Calculated properties

The neutral antimony vacancy (next to 2 Pd) in Ca2Pd3Sb4 (space group I4/mmm) (periodic cell with 36 atoms) was studied in r²SCAN, where its largest atomic shift in the host crystal equals 0.146 Å.

The (100) surface of Hg2ZnSTe2 (space group I-4m2) (8.7 Å film) was studied in PBEsol, where its ionisation energy equals 5.0 eV.

Within PBEsol, ordered Sn0.5Ge0.25Si0.25 (space group I-42d) is found to have an atomic volume of 28 A^3/atom.

a (10-10)-oriented Hf2Zr3N4 surface (space group P-3m1) (11.1 Å thick) was studied in r²SCAN, where its average nearest-neighbor distance equals 2.187 Å, its separation of the film's two opposite outermost atomic planes equals 9.876 Å and its shortest interatomic contact equals 2.021 Å.